Calculated properties

1. a-InGaZnO4 obtained at a quenching rate of 270 K ps⁻¹, O atom (bonded to 3 In and 1 Ga; 3.01 Å from the defect) at an O vacancy holding two H (charge +2; as one H on metal and a hydroxyl; the missing O was bonded to 1 In, 1 Ga and 2 Zn; nearest metals Ga at 1.8 Å, In at 2.1 Å, Zn at 2.4 Å, Zn at 2.5 Å and In at 3.5 Å): LAK on r2SCAN geometries (remark: such values missed their lab check; a learned potential made the glass) C_Q(¹⁷O) 2.77 MHz